With r²SCAN+U+rVV10, we obtain for MnSeO4·5H2O in P-1 a depth of the opposite-spin VBM below the overall VBM of 2.07 eV and a spin splitting between the conduction band edges of 0.06 eV.
With r2SCAN, we obtain for Ba2EuTaO6 in R-3 a depth of the opposite-spin VBM below the overall VBM of 0.73 eV and a spin splitting between the conduction band edges of 3.05 eV.
With r²SCAN+U, we obtain for V3O5F3 in Cc a depth of the opposite-spin VBM below the overall VBM of 1.70 eV and a spin splitting between the conduction band edges of 0.56 eV.
With r²SCAN+U+rVV10, we obtain for W2NCl8 in P-1 a depth of the opposite-spin VBM below the overall VBM of 1.01 eV and a spin splitting between the conduction band edges of 0.45 eV.
Calculations on CeVI6 in P-31m with r²SCAN+U+rVV10 yield a depth of the opposite-spin VBM below the overall VBM of 0.18 eV and a spin splitting between the conduction band edges of 0.40 eV.
With r²SCAN+U, we obtain for Na2CuF4 in P2_1/c a depth of the opposite-spin VBM below the overall VBM of 0.43 eV and a spin splitting between the conduction band edges of 2.17 eV.
With r²SCAN+rVV10, we obtain for Rb3Ac3NpS8 in R-3m a depth of the opposite-spin VBM below the overall VBM of 0.76 eV and a spin splitting between the conduction band edges of 0.72 eV.
With r²SCAN+U+rVV10, we obtain for Cs3WCl8 in Cmc2_1 a depth of the opposite-spin VBM below the overall VBM of 0.07 eV and a spin splitting between the conduction band edges of 0.71 eV.
Calculations on C16H20CuMo6N6O22 in P-1 with r²SCAN+rVV10 yield a depth of the opposite-spin VBM below the overall VBM of 0.63 eV and a spin splitting between the conduction band edges of 0.80 eV.
Calculations on EuSeO3 in Pnma with r2SCAN yield a depth of the opposite-spin VBM below the overall VBM of 4.03 eV and a spin splitting between the conduction band edges of 0.07 eV.
Calculations on RbK2TiCl6 in P1 with r²SCAN+U+rVV10 yield a depth of the opposite-spin VBM below the overall VBM of 1.80 eV and a spin splitting between the conduction band edges of 0.63 eV.
Calculations on Co2CrTi3(PO4)6 in R3 with r²SCAN+U yield a depth of the opposite-spin VBM below the overall VBM of 2.58 eV and a spin splitting between the conduction band edges of 0.19 eV.
Calculations on Rb3U2Ge2O11 in P2_1/c with r²SCAN+U yield a depth of the opposite-spin VBM below the overall VBM of 1.17 eV and a spin splitting between the conduction band edges of 0.01 eV.
Calculations on Eu5SiO4Cl6 in C2/c with r2SCAN yield a depth of the opposite-spin VBM below the overall VBM of 4.32 eV and a spin splitting between the conduction band edges of 0.49 eV.
Calculations on K2LaPuS4 in P2/m with r²SCAN+rVV10 yield a depth of the opposite-spin VBM below the overall VBM of 1.60 eV and a spin splitting between the conduction band edges of 0.77 eV.
With r²SCAN+U+rVV10, we obtain for K2CuMnBr6 in I4/m a depth of the opposite-spin VBM below the overall VBM of 0.73 eV and a spin splitting between the conduction band edges of 2.79 eV.